DFT-r2SCAN predicts that Cd4BeTe5 (I-4, tetragonal) has a computed E_P at the smallest direct gap of 12.49 eV.
DFT-r2SCAN gives the (210) facet of Nd2Co2In (P4/mbm, tetragonal) a surface energy γ of 1.07 J/m².
DFT-r2SCAN predicts that Pt2Si (I4/mmm, tetragonal) has a bulk modulus B of 228 GPa.
r²SCAN+U+rVV10 predicts that Mn3WO6 (R-3, rhombohedral) has an enthalpy of formation of -2.13 eV/atom.
DFT-r2SCAN predicts that LiScO2 (I41/amd) has a magnetic moment of 0.00 μB/atom.
DFT-r2SCAN predicts that the (02-21) facet of Ta6Zn7 (R-3m, rhombohedral) has a surface energy γ of 2.43 J/m².
r²SCAN0, of the electrons alone, at long wavelengths predicts that monoclinic Dy2O3 (C2/m, monoclinic) has a Δn of 0.036 and a n of 1.934. In the lab, Dy2O3 (C2/m) shows a refractive index of 2.035 (B, at 589 nm).
r²SCAN+U gives ordered Sr0.5Ca0.5CuO2 (P4/mmm, tetragonal) a bulk modulus B of 129 GPa.
DFT-r2SCAN predicts that the (10-12) facet of Mn5Si3-type Ti5Si3 has an E_vac − E_F of 4.08 eV. Experiment gives Ti5Si3 (P63/mcm) a work function of 3.71 eV.
Boltzmann equation in r²SCAN+U predicts that Li2CoO2 (P-3m1) (remark: without scattering by spins) has a lattice thermal conductivity anisotropy κ_max/κ_min at 300 K (r2SCAN+U, BTE) of 1.14, a minimum over directions of the lattice thermal conductivity κ_l at 300 K from Boltzmann transport using r2SCAN with a Hubbard U correction of 10.02 W/m-K and a κ_l,avg at T = 300 K from r²SCAN+U of 10.96 W/m-K.
r²SCAN+rVV10 predicts that ordered In0.5Al0.5Sb (I-42d, tetragonal) has a magnetic moment of 0.00 μB/atom.
DFT-r2SCAN predicts that In2W3O12 (Pbcn) has an enthalpy of formation of -2.17 eV/atom.
DFT-r2SCAN gives Ag5B3 (I4/mcm) a volume of 13.2 Å³ per atom.
Boltzmann equation in r²SCAN predicts that Mg3MnTe4 (P-43m) (temperature: 300, grain: 50) (remark: without scattering by spins) has a BTE-calculated mean phonon thermal conductivity κ_ph at 300 K using the r²SCAN functional of 12.49 W/m-K, a lowest directional κ_L at 300 K (r2SCAN, phonon BTE) of 12.49 W/m-K, a max/min LTC anisotropy at 300 K (DFT-r2SCAN + BTE) of 1.00 and an isotropically averaged lattice contribution to the thermal conductivity for a crystallite size of 50 nm at 300 K (DFT, r2SCAN) of 3.7 W/m-K.
r²SCAN+rVV10 gives La2GeCl2 (R-3m, rhombohedral) an elastic shear modulus of 16 GPa and a Young's modulus of elasticity of 39 GPa.
DFT-r2SCAN predicts that Pd5Ag4 (I4/mmm) has a crystal density of 11.21 g/cc, a decomposition energy (negative if stable) of 10 meV atom⁻¹, an E_coh per atom of 3.61 eV/atom and a total density of states (TDOS) at E_F of 0.46 per eV per atom.
anisotropic Eliashberg theory in r²SCAN predicts that LaRhPdGe2 (P4/nmm, tetragonal) has a superconducting transition temperature from anisotropic Eliashberg theory with the r2SCAN functional of 0.4 K.
r²SCAN+rVV10 gives the (011) facet of N2O (Pnma, orthorhombic) a surface energy γ of 0.09 J/m².
phonons alone in PBEsol, with the spins held in order, at 300 K gives Fe9Co7 (Pm-3m, cubic) an electron MFP for e-ph scattering ℓ_e-ph(300 K) of 58.6 nm and a phonon-limited electrical resistivity at 300 K of 2.39 μΩ cm.
DFT-r2SCAN gives B2 MgTl (Pm-3m) a crystal density of 7.93 g/cc, a decomposition energy (negative if stable) of 12 meV atom⁻¹, an E_coh per atom of 1.93 eV/atom and a total density of states (TDOS) at E_F of 0.34 per eV per atom.
DFT-r2SCAN predicts that Pt7SnGe2 (I4/mmm) has a magnetic moment of 0.00 μB/atom.
a photodiode's simulation (drift-diffusion, with HSE06's gap and AMSET on r²SCAN's bands) predicts that YAlSe3 (Pnma) (wavelength: 193, thickness: 2000, diameter: 80, bias: 5, gap: HSE06, bands: semilocal) has a photodetector bandwidth of 2.42 GHz, a QE at 193 nm of 100 %, a η × f_3dB of 2.42 GHz and a photocurrent density at saturation of 182.4 A/cm².
DFT-HSE06 gives Sr2AsBr (R-3m, rhombohedral) a computed electronic band gap of 2.06 eV.
a thermal average over PBEsol's bands (fitted to HSE06's) gives K4BeAs2 (R-3m, rhombohedral) an electron effective mass for conductivity calculations of 0.29 m₀.
r²SCAN+rVV10 predicts that InAl2P3 (Imm2, orthorhombic) has a crystal density of 3.31 g/cc, a decomposition energy (negative if stable) of 4 meV atom⁻¹ and an E_coh per atom of 4.07 eV/atom.
r²SCAN+rVV10 gives the (0001) surface of Mg2Al2Te2Se3 (P-3m1) a surface energy γ of 0.12 J/m².
DFT-HSE06 gives Mn8H5 (P-3m1, trigonal) a computed electronic band gap of 0.00 eV.
r²SCAN+rVV10 gives the (0001) facet of Ba3IrN3 (P6_3/m, hexagonal) an E_vac − E_F of 2.57 eV.
Ziman's formula (on r²SCAN's electron-phonon coupling, with PBEsol's spin-orbit correction) gives Sc5SbSe5 (Cm, monoclinic) (spin-orbit: if heavy) a phonon-limited TCR at 300 K (r2SCAN, including any SOC correction) of 0.369 % per K.
r²SCAN+rVV10 gives ZrCu8In3 (R3m, rhombohedral) a spectral bandwidth of optical hyperbolicity of 0.00 eV, a CIELAB chroma of 5, a lightness in CIE L*a*b* colour space of 84.7, an a* of 0.00, a CIE b* of 5 and a smallest principal value of ħω_p of 3.42 eV.
DFT-r2SCAN predicts that the (103) surface of Zr2Ga (I4/mcm) has an E_vac − E_F of 3.63 eV.
DFT-HSE06 predicts that CaNbO4 (P-1, triclinic) has a high-frequency dielectric constant of 3.50, a lowest optical phonon frequency at Γ of 117 cm^-1 and a highest Γ-point phonon frequency including LO–TO splitting of 1048 cm^-1.